DFT results

Ge₄Se₃S (space group P1̄), Ir_Ge center, an ordered alloy, on the 2i site with 1 S + 2 Se neighbours at a mean 2.53 Å
functional: r2SCAN+rVV10
nearest-neighbour Ir–Ge distance, charge state -2: 2.41 Å
Δr(Ir) from the lattice site, q = -2: 0.88 Å
nearest-neighbour Ir–Ge distance, charge state -3: 2.38 Å
Δr(Ir) from the lattice site, q = -3: 0.87 Å